Calculated properties

Crystal; Space group; Functional; Calculated band gap Eg [eV]
tetragonal Ti2TaFe; P4/mmm; r2SCAN meta-GGA; 0.00